1. tetragonal AgCu2SbS4 (110) (I-4, No. 82): r²SCAN+rVV10 γ_surf 0.49 J m⁻²
2. orthorhombic Hf3SiC (Cmcm, No. 63): r²SCAN+rVV10 density ρ 11.74 g/cc, E_hull (compound itself excluded from the hull) 41 meV atom⁻¹, E_coh per atom 7.41 eV per atom, Fermi-level density of states 0.47 per eV per atom